First-principles data

* AlInGa4P4Sb2 (space group #1): r²SCAN V/N 24 Å³ per atom
* AgGa2AsS2 (space group #119): HISS V/N 22 Å³ per atom